Calculated properties

near-interface O vacancy in Al2O3/Al0.25Ga0.75N(0001), 3.9 Å inside the a-Al2O3 layer, measured from interface 2 with the N-face (000-1) of Al0.25Ga0.75N, site bonded to 4 Al atoms; HISS (remark: one site in one model; shallow levels aren't counted; a lower structure may be missing); thermodynamically stable charge state for E_F at the Al0.25Ga0.75N valence band maximum 2 e; lowest-energy charge state with the Fermi level at the Al0.25Ga0.75N CBM 0.00 e
Ga dangling bond (backed by three N) with added F near the interface of SiO2 on the polar faces of Al0.25Ga0.75N, in the Al0.25Ga0.75N layer, 0.5 Å from its metal-polar (0001) boundary with SiO2 (interface 1); HISS (remark: one site in one model; shallow levels aren't counted; a lower structure may be missing; the passivant doesn't stay bonded at the defect; the defect moves or rebonds away from this site); thermodynamically stable charge state for E_F at the Al0.25Ga0.75N valence band maximum 0.00 e; lowest-energy charge state with the Fermi level at the Al0.25Ga0.75N CBM -1 e
(Si2Ga)≡N• dangling bond near the Si3N4/polar Al0.25Ga0.75N interfaces, 1.1 Å into the amorphous Si3N4 from interface 1, the metal face, (0001), of Al0.25Ga0.75N against Si3N4; HISS (remark: one site in one model; shallow levels aren't counted); thermodynamically stable charge state for E_F at the Al0.25Ga0.75N valence band maximum 1 e; lowest-energy charge state with the Fermi level at the Al0.25Ga0.75N CBM -1 e